Relaxed structures from a DFT study of interstitial Mo in GaAs (F-43m)

They can include metastable forms and reference structures, such as a clean host or a free molecule. Learned potentials proposed many of the starting structures, and made any amorphous part.

A periodic cell (As128Ga128Mo, charge +2, net moment 2 μB), relaxed in HSE06:
257
Lattice="-11.3671 11.3671 11.3671 11.3671 -11.3671 11.3671 11.3671 11.3671 -11.3671" pbc="T T T"
As 12.787 9.945 -9.947
As 9.946 12.785 -9.943
Ga 11.37 8.528 -8.522
Ga 8.531 11.365 -8.522
As 12.787 7.103 -7.105
As 9.948 9.948 -7.102
As 7.102 12.778 -7.1
Ga 17.043 5.682 -5.677
Ga 8.531 8.528 -5.685
Ga 14.203 8.526 -5.684
Ga 5.669 11.385 -5.665
As 12.786 4.264 -4.265
As 9.946 7.107 -4.265
As 7.102 9.95 -4.272
As 12.786 9.945 -4.261
As 4.353 7.027 -4.171
As 4.279 12.805 -4.245
Ga 2.858 11.385 -2.855
Ga 2.821 5.648 -2.805
Ga 8.53 5.689 -2.846
Ga 14.202 5.691 -2.849
Ga 11.365 8.526 -2.84
Ga 5.725 8.553 -2.8
Ga 8.527 11.375 -2.842
Ga 5.704 14.229 -2.821
Ga 2.849 17.053 -2.842
As 1.419 1.417 -1.419
As 4.267 4.248 -1.406
As 9.947 4.266 -1.425
As 15.634 4.277 -1.434
As 7.12 7.101 -1.405
As 12.785 7.101 -1.418
As 9.943 9.947 -1.423
As 4.252 9.95 -1.422
As 1.424 12.778 -1.422
As 7.109 12.789 -1.415
As 4.264 15.635 -1.415
As 1.422 18.469 -1.423
Ga 5.676 0.006 -0.001
Ga 11.337 0.034 -0.016
Ga 2.835 2.834 0.008
Ga 8.503 2.863 -0.022
Ga 14.188 2.878 -0.035
Ga 5.679 5.688 0.005
Ga 11.361 5.683 0.004
Ga 2.839 8.528 0.007
Ga 8.534 8.53 0.01
Ga 14.205 8.524 0.001
Ga 0.002 11.365 0.007
Ga 5.682 11.375 0.003
Ga 2.849 14.208 0.003
Ga 0.004 17.06 0.01
Ga -0.002 22.73 0.001
As 15.72 1.512 1.344
As 7.099 -1.419 1.426
As 12.813 -1.395 1.394
As 18.465 -1.423 1.433
As 4.259 1.418 1.425
As 9.927 1.438 1.402
As 1.418 4.265 1.418
As 7.1 4.266 1.423
As 12.786 4.257 1.433
As -1.416 7.11 1.422
As 4.259 7.107 1.422
As 9.951 7.105 1.427
As 15.626 7.105 1.424
As 1.422 9.948 1.424
As 7.102 9.947 1.419
As 12.786 9.946 1.42
As -1.419 12.785 1.422
As 4.263 12.789 1.425
As 1.422 15.627 1.419
As 7.101 15.627 1.421
As -1.42 18.477 1.427
Ga 14.319 0.11 2.667
Ga 5.673 -2.839 2.845
Ga 2.836 -0.001 2.843
Ga 8.511 0.032 2.813
Ga -0.002 2.843 2.843
Ga 5.675 2.846 2.838
Ga 11.352 2.822 2.827
Ga -2.833 5.693 2.847
Ga 2.837 5.684 2.841
Ga 8.528 5.683 2.837
Ga 14.206 5.69 2.845
Ga 0.002 8.528 2.845
Ga 5.685 8.526 2.841
Ga 11.369 8.528 2.845
Ga -2.842 11.363 2.841
Ga 2.843 11.368 2.845
Ga 8.523 11.366 2.842
Ga 0 14.211 2.841
Ga 5.682 14.208 2.848
Ga 2.841 17.049 2.843
Ga 17.092 2.883 2.87
As 7.099 -4.258 4.265
As 12.813 -4.29 4.29
As 18.465 -4.251 4.261
As 4.257 -1.421 4.263
As 9.924 -1.394 4.29
Mo 12.778 -1.431 4.253
As 15.568 -1.418 4.266
As 1.419 1.422 4.262
As 7.097 1.42 4.264
As 12.79 1.359 4.267
As -1.424 4.26 4.264
As 4.259 4.264 4.262
As 9.957 4.257 4.261
As 15.619 4.26 4.267
As -4.265 7.102 4.264
As 1.419 7.103 4.263
As 7.107 7.101 4.26
As 12.79 7.107 4.265
As -1.422 9.945 4.263
As 4.264 9.945 4.262
As 9.945 9.946 4.262
As -4.262 12.785 4.262
As 1.42 12.79 4.262
As 7.105 12.787 4.263
As -1.424 15.633 4.26
As 4.262 15.631 4.263
Ga 11.337 -5.7 5.718
Ga 8.511 -2.871 5.717
Ga 0.003 0.001 5.686
Ga 5.672 -0.002 5.683
Ga -2.84 2.841 5.692
Ga 2.84 2.842 5.682
Ga 14.226 2.828 5.702
Ga 8.489 2.879 5.663
Ga -5.685 5.686 5.692
Ga 0 5.682 5.683
Ga 5.676 5.691 5.677
Ga 11.369 5.69 5.682
Ga -2.844 8.525 5.683
Ga 2.84 8.526 5.679
Ga 8.525 8.524 5.68
Ga -5.683 11.365 5.682
Ga 0 11.366 5.679
Ga 5.684 11.364 5.682
Ga 11.367 11.361 5.683
Ga -2.835 14.201 5.677
Ga 2.839 14.21 5.682
Ga 8.523 14.201 5.69
Ga -5.648 17.015 5.664
Ga -0.002 17.051 5.68
Ga 14.318 -3.018 5.794
Ga 11.192 0.113 5.797
As 12.79 -1.418 7.044
As 4.259 -4.259 7.102
As 9.927 -4.282 7.122
As 7.097 -1.421 7.105
As -1.418 1.422 7.106
As 4.259 1.419 7.103
As -4.258 4.268 7.106
As 1.421 4.263 7.104
As 7.09 4.277 7.109
As 12.791 4.261 7.096
As -7.104 7.108 7.106
As -1.42 7.106 7.103
As 4.259 7.108 7.101
As 9.948 7.105 7.102
As -4.262 9.946 7.104
As 1.421 9.946 7.099
As 7.106 9.945 7.102
As 12.787 9.945 7.107
As -1.418 12.785 7.101
As 4.261 12.786 7.101
As -4.249 15.616 7.109
As 7.099 15.625 7.103
As 9.867 1.513 7.197
Ga 8.503 -5.706 8.547
Ga 11.352 -2.857 8.506
Ga 5.675 -2.847 8.53
Ga 2.84 -0.003 8.526
Ga 0.005 2.841 8.525
Ga 5.678 2.837 8.521
Ga -2.836 5.69 8.525
Ga 2.847 5.681 8.518
Ga 8.53 5.688 8.521
Ga -5.685 8.531 8.525
Ga 0.002 8.528 8.515
Ga 5.687 8.52 8.517
Ga 11.367 8.524 8.528
Ga -8.528 11.365 8.527
Ga -2.844 11.373 8.518
Ga 2.84 11.366 8.514
Ga 8.533 11.36 8.518
Ga -5.689 14.204 8.521
Ga -0.005 14.213 8.516
Ga 5.678 14.204 8.521
Ga 8.489 -0.021 8.563
Ga 11.394 2.884 8.568
As 12.786 -4.252 9.941
As 4.259 -1.422 9.948
As 9.957 -1.423 9.941
As 1.421 1.42 9.947
As -1.422 4.259 9.943
As 4.26 4.258 9.942
As -4.266 7.104 9.944
As 1.422 7.108 9.941
As 7.108 7.106 9.942
As -7.105 9.946 9.948
As -1.417 9.948 9.941
As 4.262 9.946 9.939
As 9.943 9.943 9.95
As -4.268 12.786 9.942
As 1.421 12.788 9.938
As 7.118 12.792 9.933
As 9.947 -7.109 9.951
As 7.1 -4.261 9.95
As 7.09 1.425 9.961
As 9.942 4.279 9.963
Ga 0.022 5.663 11.347
Ga 5.704 5.661 11.345
Ga -2.862 8.548 11.347
Ga 5.719 11.346 11.332
Ga 8.53 -8.53 11.373
Ga 5.679 -5.679 11.373
Ga 11.361 -5.681 11.368
Ga 8.528 -2.847 11.368
Ga 0 -0.001 11.366
Ga 5.676 -0.007 11.375
Ga -2.836 2.841 11.374
Ga 2.847 2.834 11.365
Ga 8.53 2.837 11.372
Ga -5.684 5.69 11.374
Ga -8.526 8.525 11.366
Ga 2.874 8.495 11.352
Ga 8.525 8.52 11.371
As -1.463 7.063 12.747
As 7.12 -7.089 12.785
As 7.107 -1.424 12.785
As -1.42 1.418 12.79
As 4.259 1.417 12.792
As 1.422 4.257 12.792
As 7.108 4.258 12.79
As -7.107 7.106 12.79
As 4.279 7.085 12.769
Ga -0.073 8.448 14.133
Ga 5.685 -2.843 14.21
Ga 2.84 -0.006 14.21
Ga 0.002 2.831 14.212
Ga 5.687 2.833 14.205
Ga -2.862 5.663 14.232
Ga 2.874 5.668 14.179
Ga 8.525 5.687 14.204
Ga 5.663 8.51 14.194
As 4.264 -1.422 15.629
As 1.421 1.415 15.631
As -1.417 4.257 15.632
As 4.262 4.255 15.631
Ga 2.84 2.83 17.05
Ga 2.843 -2.839 17.053
As -1.418 1.417 18.469
As 4.261 1.417 18.47
As 1.421 4.254 18.473
Ga -0.005 2.832 19.897

A periodic cell (As128Ga128Mo, charge +1, net moment 1 μB), relaxed in HSE06:
257
Lattice="-11.3671 11.3671 11.3671 11.3671 -11.3671 11.3671 11.3671 11.3671 -11.3671" pbc="T T T"
Ga 11.369 8.525 -8.524
Ga 8.528 11.371 -8.521
As 7.106 7.103 -7.106
As 12.792 7.108 -7.103
As 9.947 9.946 -7.105
As 7.107 12.79 -7.102
Ga 11.368 5.685 -5.684
Ga 8.526 8.526 -5.686
Ga 5.689 11.369 -5.684
As 4.266 7.101 -4.262
As 9.946 7.106 -4.265
As 15.626 7.1 -4.262
As 7.106 9.947 -4.264
As 4.271 12.792 -4.26
Ga 8.52 5.688 -2.85
Ga 14.204 5.68 -2.842
Ga 5.684 8.53 -2.845
Ga 11.364 8.528 -2.844
Ga 2.86 11.388 -2.821
Ga 8.526 11.366 -2.84
Ga 5.692 14.213 -2.837
Ga 2.856 17.064 -2.828
As 1.425 1.422 -1.417
As 18.473 1.419 -1.421
As 4.258 4.263 -1.425
As 9.942 4.265 -1.43
As 15.633 4.263 -1.424
As 1.42 7.099 -1.415
As 7.104 7.108 -1.425
As 12.787 7.11 -1.425
As 4.267 9.946 -1.415
As 9.944 9.942 -1.417
As 7.107 12.787 -1.419
As 4.266 15.63 -1.417
As 1.421 18.475 -1.417
Ga 0.002 0.001 0
Ga 5.662 0.021 -0.019
Ga 2.843 2.846 0.005
Ga 14.223 2.828 -0.014
Ga 8.5 2.867 -0.015
Ga -0.003 5.681 0.004
Ga 5.669 5.697 -0.014
Ga 11.346 5.704 -0.019
Ga 17.051 5.68 0.005
Ga 2.837 8.529 0.001
Ga 8.52 8.523 0.005
Ga 14.204 8.526 0.004
Ga 5.686 11.37 0.004
Ga 11.366 11.364 0
Ga 2.837 14.213 -0.002
Ga 0.003 17.049 0
As 1.423 -1.418 1.424
As 18.472 -1.414 1.428
As -1.42 1.42 1.421
As 4.269 1.428 1.434
As 9.942 1.424 1.372
As 15.634 1.42 1.422
As 1.419 4.262 1.423
As 7.092 4.274 1.406
As 12.824 4.312 1.384
As 4.259 7.108 1.42
As 9.939 7.098 1.433
As 1.418 9.949 1.419
As 7.104 9.947 1.423
As 12.785 9.944 1.424
As -1.422 12.788 1.421
As 4.258 12.79 1.417
As 1.418 15.629 1.422
As -1.419 18.471 1.42
As 4.257 18.466 1.421
Ga 8.501 -0.098 2.744
Ga 11.464 2.866 2.745
Ga 2.841 0.003 2.845
Ga 14.217 -0.023 2.82
Ga -0.001 2.841 2.843
Ga 17.056 2.841 2.844
Ga 5.709 2.851 2.838
Ga -2.841 5.685 2.841
Ga 2.841 5.682 2.839
Ga 8.516 5.658 2.838
Ga -0.001 8.525 2.839
Ga 5.684 8.525 2.839
Ga 11.364 8.525 2.845
Ga -2.842 11.367 2.843
Ga 2.842 11.368 2.839
Ga 8.526 11.368 2.843
Ga -0.001 14.208 2.843
Ga 5.681 14.208 2.841
Ga 2.838 17.048 2.845
Ga -2.839 17.05 2.841
Ga 5.662 -2.861 2.863
Ga 14.227 5.704 2.863
As 9.943 -1.47 4.266
As 4.269 -1.409 4.27
As 15.634 -1.42 4.262
As 1.42 1.421 4.264
Mo 9.948 1.419 4.26
As 12.836 1.423 4.267
As 7.154 1.452 4.294
As 9.914 4.213 4.294
As -1.421 4.263 4.261
As 4.266 4.256 4.259
As 15.639 4.265 4.267
As -4.26 7.106 4.262
As 1.421 7.104 4.26
As 7.11 7.101 4.259
As 12.775 7.098 4.27
As -1.42 9.946 4.261
As 4.262 9.945 4.26
As 9.945 9.946 4.264
As -4.264 12.786 4.262
As 1.42 12.787 4.261
As 7.103 12.787 4.261
As -1.42 15.63 4.262
As 4.26 15.627 4.262
Ga 8.5 -2.857 5.708
Ga 14.223 -2.856 5.671
Ga 2.843 -2.838 5.689
Ga 11.465 -0.099 5.708
Ga -0.001 0 5.683
Ga 5.709 -0.004 5.692
Ga -2.839 2.844 5.686
Ga 2.84 2.841 5.683
Ga 14.224 2.867 5.708
Ga -5.675 5.688 5.688
Ga 0.001 5.683 5.681
Ga 5.642 5.724 5.666
Ga 11.37 5.658 5.693
Ga -2.839 8.526 5.683
Ga 2.829 8.537 5.679
Ga 8.525 8.526 5.683
Ga 14.204 8.523 5.688
Ga -0.004 11.371 5.68
Ga 5.683 11.366 5.681
Ga -2.844 14.211 5.68
Ga 2.84 14.206 5.683
Ga 8.523 14.205 5.686
Ga 5.678 17.042 5.688
Ga 8.379 2.988 5.829
As 9.942 -4.272 7.107
As 1.419 -1.419 7.104
As 7.092 -1.436 7.116
As -1.421 1.419 7.106
As 4.266 1.417 7.098
As 9.915 1.452 7.054
As -4.259 4.264 7.106
As 1.42 4.26 7.102
As 12.802 4.274 7.116
As -7.101 7.108 7.105
As -1.42 7.103 7.102
As 4.243 7.124 7.11
As 9.949 7.101 7.098
As -4.262 9.947 7.103
As 7.106 9.947 7.103
As 1.414 9.953 7.103
As -1.424 12.79 7.101
As 4.263 12.786 7.102
As -4.265 15.631 7.1
As 1.419 15.628 7.103
As 7.102 15.625 7.106
As 12.825 -1.459 7.155
As 7.004 4.362 7.205
Ga 11.368 -8.527 8.528
Ga 8.52 -5.692 8.53
Ga 14.204 -5.685 8.522
Ga 5.669 -2.856 8.539
Ga 11.346 -2.861 8.546
Ga 2.841 -0.003 8.524
Ga 8.516 -0.004 8.499
Ga 0.001 2.839 8.525
Ga 11.37 2.851 8.499
Ga -2.837 5.683 8.525
Ga 2.835 5.681 8.524
Ga -5.68 8.53 8.525
Ga 0 8.524 8.52
Ga 5.685 8.532 8.524
Ga 11.37 8.525 8.524
Ga -2.842 11.369 8.52
Ga 2.843 11.366 8.52
Ga 8.528 11.366 8.525
Ga -5.689 14.213 8.517
Ga -0.002 14.208 8.52
Ga 5.684 14.204 8.525
Ga 5.642 2.823 8.566
Ga 8.543 5.724 8.566
As 9.946 -7.107 9.948
As 4.259 -1.422 9.95
As 9.939 -1.409 9.939
As 1.421 1.418 9.946
As 7.111 1.417 9.942
As 12.775 1.428 9.939
As -1.42 4.26 9.946
As 9.949 4.256 9.943
As -4.264 7.101 9.943
As 1.417 7.102 9.944
As -7.11 9.946 9.942
As -1.42 9.947 9.942
As 4.265 9.95 9.944
As 9.948 9.945 9.946
As -4.265 12.792 9.937
As 1.42 12.787 9.942
As 7.104 -4.267 9.95
As 4.242 4.268 9.966
As 7.099 7.124 9.966
Ga 8.526 -8.528 11.368
Ga 8.52 -2.837 11.365
Ga 5.685 -0.003 11.367
Ga 11.364 0.003 11.367
Ga -2.839 2.841 11.368
Ga 2.829 2.837 11.379
Ga 8.525 2.841 11.368
Ga -5.68 5.683 11.372
Ga 0.001 5.678 11.366
Ga 5.685 5.681 11.374
Ga -8.527 8.529 11.371
Ga -2.829 8.511 11.353
Ga 2.857 8.51 11.352
Ga 8.529 8.537 11.379
Ga 0.022 11.344 11.359
Ga 5.689 11.366 11.366
As 7.106 -7.106 12.789
As 4.267 -4.257 12.788
As 9.944 -4.259 12.784
As 7.104 -1.419 12.79
As -1.42 1.419 12.788
As 4.263 1.418 12.787
As -4.262 4.261 12.789
As 1.414 4.261 12.795
As 7.106 4.26 12.789
As -1.42 7.099 12.789
As 4.265 7.102 12.792
As -4.313 9.909 12.751
As 1.435 9.932 12.774
Ga 5.686 -2.839 14.212
Ga 2.842 -0.003 14.21
Ga -0.004 2.838 14.213
Ga 5.683 2.838 14.208
Ga -2.842 5.677 14.211
Ga 2.843 5.678 14.208
Ga 0.022 8.517 14.187
Ga 5.689 8.524 14.208
As 4.259 -1.425 15.632
As 1.42 1.419 15.629
As -1.424 4.259 15.633
As 4.263 4.26 15.629
As -4.265 7.095 15.634
As 1.42 7.099 15.629
Ga 5.681 -0.001 17.05
Ga 2.84 2.841 17.048
Ga 5.684 5.682 17.046
Ga -0.001 0 17.05
Ga -0.002 5.677 17.05
As 1.419 -1.42 18.471
As -1.42 1.42 18.473
As 4.26 1.42 18.469
As 1.419 4.261 18.47
Ga 2.838 0.003 19.89

A periodic cell (As128Ga128Mo), relaxed in HSE06:
257
Lattice="-11.3671 11.3671 11.3671 11.3671 -11.3671 11.3671 11.3671 11.3671 -11.3671" pbc="T T T"
Ga 11.367 8.526 -8.524
Ga 8.525 11.368 -8.524
As 7.105 7.104 -7.105
As 12.787 7.104 -7.103
As 9.946 9.947 -7.104
As 7.103 12.788 -7.104
Ga 11.366 5.683 -5.683
Ga 17.05 5.681 -5.682
Ga 8.524 8.526 -5.684
Ga 14.206 8.525 -5.682
As 7.105 4.262 -4.264
As 12.786 4.261 -4.262
As 4.267 7.1 -4.263
As 9.945 7.105 -4.263
As 15.626 7.102 -4.262
As 7.103 9.948 -4.264
As 4.264 12.794 -4.264
Ga 5.683 2.843 -2.844
Ga 11.366 2.841 -2.84
Ga 8.524 5.684 -2.844
Ga 14.206 5.681 -2.842
Ga 5.684 8.528 -2.844
Ga 11.365 8.528 -2.844
Ga 2.855 11.381 -2.828
Ga 8.524 11.368 -2.842
Ga 5.686 14.21 -2.841
Ga 2.849 17.059 -2.834
As 1.42 1.422 -1.421
As 7.106 1.427 -1.422
As 18.472 1.42 -1.421
As 4.259 4.263 -1.423
As 9.94 4.261 -1.422
As 15.634 4.262 -1.425
As 1.42 7.1 -1.416
As 7.104 7.107 -1.423
As 12.787 7.109 -1.425
As 4.266 9.947 -1.416
As 9.945 9.947 -1.421
As 1.418 12.794 -1.419
As 7.105 12.789 -1.42
As 4.265 15.63 -1.418
As 1.421 18.474 -1.418
Ga 0 0.001 0.001
Ga 5.67 0.014 -0.013
Ga 11.374 -0.008 0.011
Ga 17.052 -0.001 0
Ga 2.839 2.843 0
Ga 8.517 2.849 0.011
Ga 14.222 2.827 -0.013
Ga -0.002 5.681 0.003
Ga 5.675 5.691 -0.008
Ga 11.352 5.697 -0.013
Ga 2.839 8.528 0.001
Ga 8.524 8.528 0
Ga 5.686 11.369 0.003
Ga 2.842 14.21 0.003
Ga 0.001 17.051 0.003
As 1.421 -1.419 1.423
As 18.473 -1.42 1.422
As -1.421 1.421 1.422
As 4.261 1.427 1.423
As 9.945 1.421 1.402
As 15.631 1.415 1.423
As 1.419 4.262 1.422
As 7.095 4.272 1.412
As 12.822 4.297 1.387
As 18.471 4.261 1.423
As -1.422 7.104 1.422
As 4.259 7.107 1.421
As 9.94 7.106 1.423
As 1.419 9.948 1.421
As 7.105 9.948 1.422
As 12.786 9.946 1.423
As -1.421 12.788 1.421
As 4.263 12.789 1.422
As 1.42 15.629 1.423
As -1.42 18.472 1.422
As 4.258 18.467 1.422
Ga 11.374 -2.83 2.835
Ga 17.052 -2.842 2.841
Ga 8.464 -0.061 2.78
Ga 2.843 0.001 2.843
Ga 14.198 -0.008 2.835
Ga 0 2.841 2.843
Ga 5.695 2.849 2.834
Ga 17.048 2.841 2.843
Ga 11.428 2.903 2.781
Ga -2.843 5.683 2.843
Ga 2.839 5.684 2.841
Ga 8.517 5.673 2.834
Ga -0.002 8.526 2.842
Ga 5.683 8.528 2.841
Ga 11.366 8.523 2.843
Ga -2.842 11.368 2.842
Ga 2.841 11.368 2.842
Ga 8.526 11.367 2.843
Ga -0.001 14.208 2.842
Ga 5.684 14.209 2.843
Ga 2.839 17.048 2.844
Ga -2.841 17.05 2.842
Ga 5.67 -2.855 2.856
Ga 14.222 5.697 2.856
As 7.106 -4.264 4.269
As 4.261 -1.419 4.269
As 9.945 -1.44 4.263
As 15.631 -1.419 4.257
As 1.421 1.421 4.263
As 7.085 1.421 4.262
Mo 9.946 1.422 4.263
As 12.808 1.421 4.264
As -1.421 4.262 4.263
As 4.261 4.261 4.257
As 9.946 4.283 4.263
As 15.631 4.261 4.269
As -4.262 7.105 4.264
As 1.42 7.105 4.262
As 7.106 7.106 4.257
As 12.786 7.106 4.269
As -1.421 9.947 4.263
As 4.261 9.947 4.262
As 9.946 9.946 4.263
As -4.263 12.788 4.263
As 1.42 12.788 4.263
As 7.105 12.788 4.263
As -1.421 15.629 4.263
As 4.261 15.629 4.264
Ga 11.366 -5.682 5.683
Ga 14.222 -2.855 5.67
Ga 8.517 -2.831 5.692
Ga 11.428 -0.061 5.745
Ga 0 0.001 5.683
Ga 5.694 -0.007 5.691
Ga 17.048 0.001 5.683
Ga -2.842 2.841 5.683
Ga 2.843 2.841 5.683
Ga 14.198 2.85 5.692
Ga 8.464 2.903 5.745
Ga -5.682 5.684 5.685
Ga 0 5.683 5.683
Ga 5.67 5.697 5.67
Ga 11.374 5.673 5.692
Ga -2.841 8.526 5.684
Ga 2.839 8.528 5.682
Ga 8.526 8.523 5.683
Ga -5.683 11.368 5.684
Ga -0.001 11.368 5.684
Ga 5.684 11.367 5.683
Ga -2.842 14.208 5.684
Ga 2.841 14.208 5.684
Ga -5.681 17.048 5.682
As 7.105 -7.106 7.104
As 12.786 -7.104 7.103
As 9.94 -4.264 7.103
As 12.822 -1.456 7.139
As 1.419 -1.42 7.104
As 7.095 -1.43 7.114
As -1.421 1.421 7.104
As 4.261 1.415 7.103
As 9.946 1.421 7.124
As -4.261 4.262 7.104
As 1.421 4.261 7.103
As 7.069 4.297 7.139
As 12.797 4.272 7.114
As -7.102 7.107 7.105
As -1.42 7.104 7.104
As 4.258 7.109 7.104
As 9.952 7.106 7.103
As -4.261 9.948 7.105
As 1.42 9.947 7.103
As 7.106 9.946 7.103
As -7.106 12.789 7.104
As -1.421 12.788 7.105
As 4.263 12.787 7.104
Ga 11.366 -8.525 8.525
Ga 8.524 -5.686 8.526
Ga 14.206 -5.684 8.523
Ga 11.353 -2.855 8.539
Ga 5.675 -2.85 8.534
Ga 2.839 -0.001 8.526
Ga 8.517 -0.008 8.515
Ga 0 2.841 8.525
Ga 5.67 2.828 8.539
Ga 11.374 2.849 8.514
Ga -2.84 5.681 8.523
Ga 2.841 5.681 8.523
Ga 8.539 5.697 8.539
Ga -5.682 8.528 8.525
Ga 0.001 8.525 8.523
Ga 5.685 8.526 8.523
Ga 11.368 8.528 8.526
Ga -2.841 11.368 8.528
Ga 2.842 11.366 8.523
Ga 8.526 11.367 8.525
Ga 5.686 14.207 8.523
As 9.945 -7.105 9.947
As 7.104 -4.265 9.949
As 4.259 -1.421 9.949
As 9.94 -1.419 9.948
As 1.42 1.42 9.947
As 7.106 1.415 9.948
As -1.42 4.262 9.946
As 9.952 4.261 9.948
As -4.263 7.1 9.942
As 1.421 7.102 9.944
As -7.109 9.947 9.942
As -1.415 9.948 9.945
As 4.265 9.946 9.944
As 9.947 9.947 9.947
As 1.418 12.782 9.945
As 4.258 4.262 9.951
As 7.104 7.109 9.951
Ga 8.524 -8.526 11.368
Ga 5.684 -5.686 11.37
Ga 2.839 -2.841 11.37
Ga 8.524 -2.842 11.37
Ga -0.002 0 11.368
Ga 5.683 -0.001 11.37
Ga 11.366 0.001 11.365
Ga -2.841 2.842 11.368
Ga 2.839 2.84 11.37
Ga 8.526 2.841 11.365
Ga -5.682 5.683 11.37
Ga 0.001 5.681 11.367
Ga 5.685 5.681 11.368
Ga -8.526 8.528 11.37
Ga -2.828 8.512 11.354
Ga 2.849 8.518 11.36
Ga 8.527 8.528 11.37
As 4.266 -4.258 12.789
As 7.105 -1.42 12.79
As -1.421 1.421 12.789
As 4.261 1.42 12.789
As -4.261 4.263 12.79
As 1.42 4.261 12.789
As 7.106 4.261 12.788
As -1.415 7.103 12.79
As 4.265 7.102 12.788
As -4.298 9.911 12.753
As 1.429 9.938 12.779
Ga 5.686 -2.839 14.211
Ga 2.841 0 14.21
Ga -0.001 2.842 14.21
Ga 5.684 2.841 14.209
Ga -2.841 5.686 14.21
Ga 2.842 5.681 14.208
As 4.263 -1.42 15.631
As 1.42 1.421 15.63
As -1.421 4.263 15.63
As 4.263 4.262 15.629
As 1.418 7.103 15.624
Ga 2.841 2.842 17.05
Ga 2.842 -2.839 17.052
Ga -0.001 0 17.05
Ga -2.842 2.842 17.05
As 1.42 -1.419 18.471
As -1.421 1.421 18.471
Ga 2.839 0.002 19.89
